## Mo2TaWN2 (P4mm)
PBEsol results
minimum optical phonon frequency ω$_{min}$ at the Γ point (imaginary modes negative): 96.22 1/cm

## 6H-SiC, +1.5% uniaxial strain along [0001]
PBEsol results
minimum optical phonon frequency ω$_{min}$ at the Γ point (imaginary modes negative): 138.9 1/cm
direction-averaged lattice contribution to the thermal conductivity at 300 K: 333.6 W/m-K
κ$_L$ (⊥ c, 300 K): 378.5 W/m-K
κ$_L$ along the c axis at 300 K: 243.7 W/m-K
average κ$_L$ at 300 K (isotopically pure): 375.4 W/m-K
measured: unstrained SiC (6H, P63mc): thermal conductivity 4.9 W/(cm K) (298 K), thermal conductivity 4.9 W/(cm K), or 490 W/(m K) (in the basal plane, 298 K), thermal conductivity 273 W/(m K) (single crystal, along c, 300 K, semi-insulating)